DFT results

Compound, Symmetry, Case, Theory, Remark, Result
L21 InPd2Ti, -, "(110) surface plane, 9.0 Å thick film", r²SCAN, -, surface energy per unit area 1.42 J/m^2
ClLiO2, -, "Cl-site Br (BrCl) in a sheet, site fraction 1/8", PET-OMat-S (machine-learned potential), -, ΔE_sub 0.32 eV
Al2B3N5, Imm2, -, mBEEF, -, calculated widest DOS gap near the Fermi level EF 3.921 eV; calculated electronic gap between occupied and empty levels 3.921 eV
Ga4Pd4Y3, No. 12, "neutral vacancy on the Pd sublattice (VPd) (6-fold site), supercell size: 33 atoms, reference: pure elements", BEEF-vdW, doubtful: it includes the strain energy of another functional's geometry, E_f 1.70 eV
Bi2Br2MgMnS4, No. 12, "(110) surface plane, 11.1 Å thick film", r²SCAN+rVV10, not the ground state, conduction band minimum below the vacuum level 4.06 eV
Ca2MgPd3Sb4, No. 115, "neutral interstitial Sb (Sb_i), 30 atoms per supercell", r²SCAN, -, largest displacement of a host atom 1.413 Å
Ag2Al, No. 11, "(010) surface plane, 7.5 Å thick film", r²SCAN, -, work function 4.20 eV
FeGa3 (iron trigallide), No. 136, -, DSH, -, calculated widest DOS gap near the Fermi level EF 0.652 eV; calculated electronic gap between occupied and empty levels 0.652 eV
PSSc4Se2, No. 10, "neutral P antisite on the Se site (PSe) (site 1 of 2), supercell size: 32 atoms, reference: pure elements", GGA-PBEsol, -, E_f 0.21 eV
Al2Pd8Sb, No. 12, "(100) surface plane, 6.6 Å thick film", r²SCAN+SOC, -, average DOS within approximately ±0.2 eV of the Fermi level 0.454 states/eV per atom
AsC2SiTi4, No. 187, "(11-20) surface plane, 6.2 Å thick film", SevenNet-l3i5 (machine-learned potential), -, surface energy per unit area 2.02 J/m^2
LuNaO2, No. 141, -, HLE17, -, calculated VBM–CBM gap 5.67 eV
Mo2S8SnV, No. 44, -, r²SCAN+D3(BJ), -, crystal density 4.517 g cm⁻³; average nearest-neighbor distance 2.418 Å; a-axis length 3.270 Å; b lattice parameter 24.34 Å; c lattice constant 5.708 Å; avg. distance from Mo to its 6 NNs 2.428 Å
PtRu2W, No. 63, -, r²SCAN+SOC, -, average DOS within approximately ±0.4 eV of the Fermi level 0.497 states/eV per atom
N6Nb5Zr, No. 187, -, v2-sregTM, -, average DOS within approximately ±0.4 eV of the Fermi level 0.248 states/eV per atom
Ag8CdGa6InSr4, No. 121, -, r²SCAN, -, formation energy from the elements -0.31 eV atom⁻¹
CuGeHgNaS4, No. 5, -, HSE, -, crystal density 4.514 g cm⁻³; average nearest-neighbor distance 2.343 Å; avg. distance from Na to its 4 NNs 2.654 Å; avg. distance from Cu to its 4 NNs 2.342 Å
GeMn5, -, "thin film exposing the (100) face, ~7 Å thick, outermost Mn replaced by Fe", r²SCAN, doubtful, work function 4.64 eV
Y8Si3Te3Se, R-3m, "neutral Te vacancy, 30-atom cell, from the pure elements", DFT-LDA, doubtful: it includes the strain energy of another functional's geometry, E_f 4.35 eV
ordered MgBr0.5I1.5, No. 6, -, DFT-LDA, -, direction-averaged hole mass mh (harmonic mean) 0.659 m_0; Hill shear modulus 12.35 GPa; E_Hill 31.17 GPa; Voigt-Reuss-Hill Poisson ratio ν_VRH 0.262
BiCuSe3Sn, No. 11, -, r²SCAN, -, a-axis length 8.470 Å; b lattice parameter 4.075 Å; c lattice constant 9.321 Å
AgCaGaMg, No. 216, "(110) surface plane, 12.2 Å thick film", r²SCAN, -, average nearest-neighbor distance 2.915 Å; geometric slab thickness excluding atomic radii 10.60 Å; shortest interatomic distance d_min 2.868 Å
Ag3In, No. 194, "(10-10) surface plane, 10.2 Å thick film", HSE, -, work function 4.23 eV
TaNb3Co8Al4, Pm-3m, -, GGA-PBEsol, -, magnetic moment per atom 0.50 Bohr magnetons per atom
Sn2Pb2GeSTe4, Imm2, -, HSE, -, median photon energy of the optical transitions 2.122 eV
Ba2S4V, No. 139, "(100) surface plane, 11.5 Å thick film", PBEsol+DMFT, -, largest lasting magnetic moment of any d shell in the paramagnetic regime 1.619 μ_B; maximum equal-time d-shell moment 2.233 μ_B; quasi-particle mass in units of the bare band mass 2.146
Co3Mo2Rh3, No. 187, "neutral vacancy on the Mo sublattice (VMo) (site 2 of 2), 24 atoms per supercell", r²SCAN, -, average nearest-neighbor outward relaxation at the defect site -0.036 Å; largest displacement of a host atom 0.069 Å
TaMoNiAl, F-43m, "Re substituting for Mo, 12.5% Re", GGA-PBEsol, "doubtful: the average over energy may be far from the value at the Fermi level itself, and can even change the other way", average DOS within approximately ±0.4 eV of the Fermi level 0.621 states/eV per atom
RuSn, No. 221, "neutral vacancy on the Sn sublattice (VSn), 32 atoms per supercell", r²SCAN0, doubtful, total spin moment per cell 0.500 μ_B; maximum site-projected spin moment 0.043 μ_B
Zr4TiN5, I4/m, "(110) surface, 15.1 Å film", r²SCAN, -, surface energy per unit area 2.33 J/m^2
NTiZr2, No. 71, "neutral H interstitial (H_i), 36 atoms per supercell", GGA-PBEsol, -, average DOS within approximately ±0.4 eV of the Fermi level 0.727 states/eV per atom
AlRh2Ti, No. 139, -, r²SCAN+SOC, -, average DOS within approximately ±0.4 eV of the Fermi level 0.374 states/eV per atom